| Compound | System | Theory | Remark | Result |
|---|---|---|---|---|
| B(C2H4NO2)(OH)3⁻ (aq) | tetrahedral, singlet, ligand bound by 1 amine N; ligand, in any protonation state: glycinate | ωB97M-V/SMD//B3LYP-D4 with 12 explicit outer waters | - | total IAO charge on the outer water molecules -0.33 e |
| slab model of the orthorhombic Pca21 HfO2 (010) surface (free-standing, 6 cation layers) | uncapped slab with 1×2 periodicity, polar axis ∥ c | LDA on r2SCAN+rVV10 geometries | not checked against measurements | γ_surf (mean of both faces) 2.13 J m-2; relative energy ΔE referenced to monoclinic P21/c bulk 632.4 meV per cation; E(parent bulk) − E(monoclinic P21/c bulk) 48.6 meV per cation; absolute difference in E_vac between the top and bottom surfaces 0.00 eV |